Calculated properties

[r2SCAN+rVV10] amorphous-phase La2Si2O7, reaction Si-O + H2S → Si-SH + H-O of one molecule with one Si-O bond, at one 1.66 Å bond picked as typical, with the attacked Si bonded to 4 O, and the leaving O to 2 Si at an angle of 118° to the bond (remark: barely checked against measurements; a learned potential made the glass; other bonds change too; probably about 0.2 eV too low, to judge by coupled cluster on molecules; the search is unsure in glasses with a metal; the highest of 2 saddles; includes the molecule's move from another atom, where it may react more easily; a higher saddle may lie on the way): transition-state energy above the molecule's lowest state beside the bond = 1.01 eV
[r2SCAN on HSE06 geometries] monoclinic ZrO2 (P21/c), La on Zr's site next to interstitial H, charge -1, spin 1/2, about C1 symmetry, nucleus: O with 3 Zr at 2.13 to 2.21 Å and 1 La at 2.43 Å, 2.2 Å from the atom with the most spin (remark: this charge is never the stable one; in a test radical the isotropic part was over 25% off the all-electron value): ¹⁷O Fermi contact term = -4.70 MHz, A_dip(¹⁷O) (A∥ = A_iso + 2A_dip) = -3.77 MHz